First-principles data

Task: estimate the PBEsol result for InTeS in Cmcm (at 3 GPa) (remark: doubtful: the k-mesh, or the interpolation on it, may be too coarse).
Answer: density of electronic states g(E) within roughly 0.2 eV on either side of the Fermi level 0.203 states/eV per atom

Task: estimate the PBEsol result for MgTiCuPt in F-43m.
Answer: formation energy from the elements -0.52 eV per atom

Task: estimate the PBEsol result for HfZr2Cu in P4/mmm (remark: without LO-TO splitting).
Answer: highest optical phonon frequency at Γ 181 cm⁻¹

Task: estimate the CHGNet 0.3.0 (machine-learned potential) result for rhombohedral VInO₃ in R3̄, rhombohedral (remark: without LO-TO splitting).
Answer: highest optical phonon frequency at Γ 499 cm⁻¹

Q: What does PBEsol give for monoclinic Cs₃Tl₂InO₆ in C2/m, monoclinic?
A: The V/N is 17.5 Å^3/atom.

Task: estimate the PBEsol result for tetragonal SrLa₂S₂H₄ in I4/mmm, tetragonal (constrained to the SrAc₂S₂H₄ lattice).
Answer: lowest zone-center optical phonon frequency (negative if imaginary) 69.98 cm⁻¹

Q: What does r2SCAN+D3(BJ) give for TiAu2 in I4/mmm?
A: The density of electronic states g(E) within roughly 0.2 eV on either side of the Fermi level is 0.454 states/eV per atom, the mean Fermi velocity ⟨vF⟩ is 3.342 10⁵ m/s, the near-EF spin polarization is 44.27 % and the maximum local spin moment is 0.484 Bohr magnetons.

Q: What does PBEsol give for InWO4 in Cmmm?
A: The theoretical Eg is 0.00 eV.